Crystal & Symmetry & Case & Method & D(E) averaged from about 0.2 eV below to about 0.2 eV above EF [states/eV per atom] \\
\hline
V3Mo & Cmcm & (010) surface, 8.4 Å film & PBEsol & 1.280 \\